Computed values

Compound; System; Method; Remark; Isotropic ²⁷Al HFCC [MHz]; ²⁷Al anisotropic hyperfine constant b (A∥ = a + 2b) [MHz]
2H-AlN; nearest-neighbor Mg_Al–B_Al pair, charge 0, spin 1/2, about Cs symmetry, nucleus: Al with 4 N at 1.84 to 1.89 Å, 1.89 Å from the atom with the most spin, mean of 2 alike; PBEsol on HSE06 geometries; the isotropic part lacks core polarization; -23.2; 0.89